1. β-Si$_{3}$N$_{4}$(0001) with 6.0 NH$_{2}$/nm² and 6.0 NH/nm², band of the skeletal bend at Mo bonded to four N (mixed with the skeletal bend at N bonded to two C and Mo; 2 modes per cell) at the reacting site after the step N-H* + Mo(NtBu)2(NMe2)2 → N-Mo(NtBu)2(NMe2)* + HNMe2, 1.5 nm² cell: r²SCAN+rVV10 (remark: such values missed their lab check in r2SCAN+rVV10; the product may have lower forms; less sure, as it couples to atoms that were held) ν̃_harm of the band's lowest-wavenumber component 320 cm-1, upper end of the band's harmonic frequency range 341 cm-1
2. alpha-cristobalite SiO$_{2}$ (101) surface carrying 4.9 × 10¹⁴ single silanols/cm², band of the antisymmetric C-H stretch of CH3 bonded to N (the higher in wavenumber of 2 such; 6 modes per cell) at the reacting site after the step Hf-O-H* + Zr(NMe2)4 → Hf-O-Zr(NMe2)3* + HNMe2 (earlier: HfCl4 binds at O-H and loses Cl as HCl, then H2O replaces the grafted group's Cl with OH, releasing HCl (three times)), 1.6 nm² cell: r²SCAN+rVV10 (remark: such values missed their lab check in r2SCAN+rVV10; the product may have lower forms) ν̃_harm of the band's lowest-wavenumber component 3019 cm-1, upper end of the band's harmonic frequency range 3089 cm-1